Computed values

| Compound | Symmetry | System | Method | Remark | r²SCAN co-adsorption energy of adjacent H₂O fragments [eV] |
|---|---|---|---|---|---|
| orthorhombic Zr₂TiN | Immm, No. 71 | (103)-oriented surface | r2SCAN | on (103), O next to Zr, H to Ti and Zr | -3.47 |